Calculated properties

α-cristobalite SiO$_2$(101) slab bearing 4.9 single silanols (≡Si-OH) per square nanometer of surface, band of the O-H stretch of hydrogen-bonded OH bonded to Si (one mode per cell) at the reacting site before the step O-Ru(EtCp)* + N2H4 → O-Ru(NHNH2)* + EtCpH (earlier: Ru(EtCp)(dmpd) binds at O-H and loses dmpd as Hdmpd; dmpd = 2,4-dimethylpentadienyl), cell area 1.6 nm² / r2SCAN+rVV10 (remark: such values missed their lab check in r2SCAN+rVV10) / harmonic normal-mode frequency 3520 cm-1 / harmonic freq. (deuterated, H → D) 2566 cm-1